{"formula": "TaWN2", "sg": "P3m1", "case": "-0.8% biaxial strain in the (0001) plane", "xc": "PET-OMAD-S (machine-learned potential)", "strain energy E_s [meV/atom]": 1.745, "mean in-plane stress σ_∥ (positive = tensile) [GPa]": -2.854}